Within r2SCAN+rVV10, a single Ta adatom on Al(111) with both in-plane lattice constants reduced by 3% (remark: this method missed its lab check on metal adatoms; one such structure, met by chance) is found to have an adsorption energy from the free atom, once it has entered or rearranged the surface of -7.604 eV. Ti/Rh(110) (single adatom) was studied in GGA-PBEsol (remark: the same calculation in r2SCAN+rVV10 missed its lab check on metal adatoms; one such structure, met by chance), where its adsorption energy from the free atom, once it has entered or rearranged the surface equals -7.708 eV.